First-principles data

We ran HSE06 on Sr3Mn2O6 (space group I4/mmm, #139) and found that its size of the largest magnetic moment inside any manganese atomic sphere is 3.14 Bohr magnetons and its size of the largest magnetic moment inside any oxygen atomic sphere is 0.14 Bohr magnetons.

We ran HSE06 on calcite-type VBO3 and found that its size of the largest magnetic moment inside any vanadium atomic sphere is 1.60 Bohr magnetons.

We ran HSE06 on Ag2ZnSbS4 (space group I-4, #82) and found that its size of the largest magnetic moment inside any sulfur atomic sphere is 0.14 Bohr magnetons.

We ran HSE06 on ZrCoRuGa (space group F-43m, #216) and found that its size of the largest magnetic moment inside any cobalt atomic sphere is 1.47 Bohr magnetons.

We ran HSE06 on K2RaPtO4 (space group I-4m2, #119) and found that its size of the largest magnetic moment inside any platinum atomic sphere is 0.71 Bohr magnetons and its size of the largest magnetic moment inside any oxygen atomic sphere is 0.34 Bohr magnetons.

We ran HSE06 on Ba2YbSeO6 (space group Fm-3m, #225) and found that its size of the largest magnetic moment inside any ytterbium atomic sphere is 0.97 Bohr magnetons.

When CrV3O9 (space group C2/c, #15) is calculated with HSE06, the size of the largest magnetic moment inside any chromium atomic sphere is 2.39 Bohr magnetons.

We ran HSE06 on CaSnVF6 (space group P-31c, #163) and found that its size of the largest magnetic moment inside any vanadium atomic sphere is 2.29 Bohr magnetons.

When RbPd(SO4)2 (space group P-1, #2) is calculated with HSE06, the size of the largest magnetic moment inside any palladium atomic sphere is 0.44 Bohr magnetons.

We ran HSE06 on Cu2CoTi3(PO4)6 (space group P1) and found that its size of the largest magnetic moment inside any cobalt atomic sphere is 2.60 Bohr magnetons and its size of the largest magnetic moment inside any copper atomic sphere is 0.82 Bohr magnetons.

We ran HSE06 on Rb3RuO3 (space group Cmcm, #63) and found that its size of the largest magnetic moment inside any ruthenium atomic sphere is 0.51 Bohr magnetons and its size of the largest magnetic moment inside any oxygen atomic sphere is 0.12 Bohr magnetons.

We ran HSE06 on Pr2CuO4 (space group Cmce) (remark: 4f moments left out) and found that its size of the largest magnetic moment inside any copper atomic sphere is 0.69 Bohr magnetons. When Pr2CuO4 (tetragonal) is measured, the ordered moment is 0.4 μB (for Cu, well below Neel temperature, neutron scattering).

We ran HSE06 on La3AgFe4O12 (space group Pm) and found that its size of the largest magnetic moment inside any iron atomic sphere is 3.80 Bohr magnetons and its size of the largest magnetic moment inside any oxygen atomic sphere is 0.14 Bohr magnetons.

When Cd2Fe3O8 (space group C2, #5) is calculated with HSE06, the size of the largest magnetic moment inside any iron atomic sphere is 3.95 Bohr magnetons and the size of the largest magnetic moment inside any oxygen atomic sphere is 0.12 Bohr magnetons.

When Ca2HfVO6 (space group C2/m, #12) is calculated with HSE06, the size of the largest magnetic moment inside any vanadium atomic sphere is 0.78 Bohr magnetons.

We ran HSE06 on Y2ZnCrO6 (space group P-1) and found that its size of the largest magnetic moment inside any chromium atomic sphere is 1.68 Bohr magnetons.